Simulation summary

| Compound | Case | Functional | Remark | Result |
|---|---|---|---|---|
| hydrogen interstitial near the heterointerface of an amorphous Al2O3 film on amorphous Si3N4 | amorphous Si3N4 layer, 2.3 Å away from interface 2, bonded to 1 nitrogen when the charge is +1, and to 1 aluminum and 1 silicon when it is -1 | HISS | one site in one model; its depth differs with its charge; the same calculation in HSE06 missed its lab check | +1/-1 trap level above the valence band edge of amorphous Si3N4 2.44 eV |
| substitutional W_Si near the interface of SiO2 on a Si3N4 substrate | layer: amorphous SiO2, distance from interface 2: 1.2 Å, bonded atoms: 1 N + 3 O | r²SCAN | one site in one model; one charge is only metastable; the same calculation in HSE06 missed its lab check | +2/+1 trap level above the valence band edge of amorphous Si3N4 -1.05 eV |